trigonal Pd-Ag-Sn compound PdAg5Sn2 (space group P3m1, No. 156), (11-20)-oriented surface, 6.1 Å thick / LDA / D(E) averaged from about 0.2 eV below to about 0.2 eV above E_F: 0.317 states/eV per atom